Computed values

compound	space group	case	functional	remark	result
Ba$_{5}$Al$_{9}$	R$\bar{3}$m	-	DFT (PBE)	-	ΔE$_{f}$ -0.2 eV atom⁻¹
InGaSSe	P6$_{3}$mc	nanosheet, 4-layer slab	HSE06@PBE	doubtful	VBM depth below vacuum 6.1 eV
In$_{2}$NP (11$\bar{2}$0)	P3m1	film thickness 5.7 Å	DFT (PBEsol)	-	VBM depth below vacuum 5.2 eV
WSTe	R3m	-	PBE+D3(BJ)	-	ΔE$_{f}$ -0.5 eV atom⁻¹
AlBN$_{2}$	Cm	-	optB88-vdW	doubtful: it includes the strain energy of another functional's geometry	ΔE$_{f}$ -1.3 eV atom⁻¹
delta-WN	P-6m2	C substituting for N, 1 in 18	DFT (PBEsol)	-	lattice constant a 2.853 Å; cell length c 2.869 Å; average distance from the dopant site to its 6 nearest neighbors 2.174 Å; ΔV/V (per-atom volumes) 0.106 %
YAlO$_{3}$	-	slab cut parallel to the (11$\bar{2}$0) plane, ≈8-Å-thick layer with the outermost O substituted by S, indices in the ordered crystal's lattice basis	HSE06@PBE	-	calculated minimum direct band gap 4.529 eV
Ni$_{3}$Sn$_{2}$	Pnma	-	PW91	-	density of electronic states g(E) within roughly 0.4 eV on either side of the Fermi level 0.590 states/eV per atom